According to r2SCAN, AgGa2AsSe2 in I-4m2 has a V/N of 24.2 Å3/atom.

According to SCAN, molybdenum tetraboride (MoB4) in P6_3/mmc has a DOS within ~0.2 eV of EF of 0.127 states/eV per atom.

According to PET-OMat-S (machine-learned potential), Ga2AlAsSb2 in P3m1 (under uniaxial strain of +1.5% in the [0001] direction) has a lowest q = 0 optical phonon frequency ν_opt (minus sign if imaginary) of 44.01 1/cm.

At the N12 level, ordered Ca3In0.5Ga0.5O in Fm-3m (remark: without LO-TO splitting) shows an ω_max(Γ) of 330 1/cm.

At the PET-MAD-S 1.6 (machine-learned potential) level, BeZn5Se6 in P3m1 shows a second-order elastic constant C44 of 26.68 GPa, a VRH Poisson's ratio of 0.284, a longitudinal wave velocity of the polycrystalline aggregate of 4.505 km s⁻¹, a shear sound speed (polycrystalline) of 2.473 km s⁻¹ and a Debye temperature from elastic constants of 293.6 K.

At the PBEsol level, Y3CuZn3Si2 in P-62m shows a lowest q = 0 optical phonon frequency ν_opt (minus sign if imaginary) of 115.0 1/cm, a 300 K lattice-scattering resistivity in the basal plane of 47.63 μΩ·cm, an e-ph resistivity at 300 K (I ∥ c) of 25.02 μΩ·cm, a λ of 0.207 and an electronic mean free path at T = 300 K of 8.865 nm.

At the optB86b-vdW level, NbIrSn in F-43m (+0.8% biaxial strain in the (001) plane) shows a strain energy of 2.021 meV atom⁻¹ and a ⟨σ∥⟩ (tension positive) of 2.111 GPa.

According to GW (G0W0@r²SCAN), ordered Cd0.125Hg0.375Zn0.5Se in P3m1 has a computed Eg of 0.52 eV.

At the optPBE-vdW level, BeHg2Te3 in Cmc2_1 (remark: doubtful: the gap is so narrow that the bands may be inverted) shows a directionally averaged hole effective mass (harmonic mean) of 0.078 mₑ.

At the PET-OMat-S (machine-learned potential) level, TaW3Rh2 in Cmmm shows a K0 of 263 GPa.

According to r2SCAN, Co7Au in Fm-3m has a V/N of 11.8 Å3/atom.

According to r2SCAN, Nb2ZnGa5 in Cmmm has a DOS within ~0.2 eV of EF of 0.252 states/eV per atom, a Voigt–Reuss–Hill shear modulus of 101.2 GPa, a VRH Young's modulus of 243.7 GPa, a VRH Poisson's ratio of 0.204, a longitudinal wave velocity of the polycrystalline aggregate of 5.838 km s⁻¹ and a shear sound speed (polycrystalline) of 3.560 km s⁻¹.

At the r2SCAN level, Ba3MgO in Pm-3m shows a lattice constant a of 5.594 Å, a density ρ of 4.291 g/cc, a mean distance to the closest neighbouring atom of 3.029 Å, a shortest Ba–X distance (X in the first shell) of 2.797 Å and a largest Ba–ligand distance in the first coordination shell of 2.797 Å.

According to HSE06, TaNiCuAl in F-43m (on the lattice of TaIrCuAl) has a largest on-site spin moment of 0.000 μ_B.

According to r²SCAN+D4, ordered HgS0.75Te0.125Se0.125 in Pm has a V/N of 27.2 Å3/atom.

According to LDA, ordered SrPdAuSi0.5Ge1.5 in C2 has a DOS within ~0.4 eV of EF of 0.442 states/eV per atom and an excess enthalpy over a mechanical mixture of I-4m2 SrPdAuSi2 and I-4m2 SrPdAuGe2 of -2.731 meV atom⁻¹.

At the SevenNet-l3i5+D3(BJ) (machine-learned potential) level, alpha-arsenic telluride (under uniaxial strain of -1.5% in the [001] direction) shows a strain energy of 0.289 meV atom⁻¹ and a uniaxial stress (+ tensile, − compressive) of -0.221 GPa.

At the PET-OMAD-S (machine-learned potential) level, MoIr in P4/mmm (remark: without LO-TO splitting) shows an ω_max(Γ) of 177 1/cm.

According to BEEF-vdW, Sr2LuPO6 in Fm-3m (input structure in space group R-3) has a computed Eg of 4.69 eV.

According to r2SCAN, BaTaNbF6 in P312 has an electron effective mass m* of 0.22 mₑ.

According to PBEsol, TiPdP in P-62m (lattice fixed to that of ScPdP) has a DOS within ~0.2 eV of EF of 0.938 states/eV per atom.

According to r2SCAN, rhenium diboride (ReB2) in R-3m ((10-10) plane strained biaxially by +1.6%, remaining dimensions unchanged) has a lowest q = 0 optical phonon frequency ν_opt (minus sign if imaginary) of 78.22 1/cm.

At the r2SCAN level, Pd2InSn in P4/mmm (remark: doubtful) shows an average Fermi velocity of 8.571 10⁵ m/s.

At the r2SCAN level, Hf2ZrAl in P4/mmm shows a 300 K lattice-scattering resistivity in the basal plane of 40.31 μΩ·cm, an e-ph resistivity at 300 K (I ∥ c) of 34.57 μΩ·cm, a λ of 0.455 and an electronic mean free path at T = 300 K of 4.001 nm.